DFT results

1. Ba2Ga3Ge4In (P-4m2, No. 115): r2SCAN meta-GGA elastic stiffness constant C11 71.5 GPa, elastic stiffness constant C12 65.2 GPa, elastic stiffness constant C13 26.4 GPa, elastic stiffness constant C33 94.2 GPa, elastic stiffness constant C44 32.0 GPa, elastic stiffness constant C66 17.9 GPa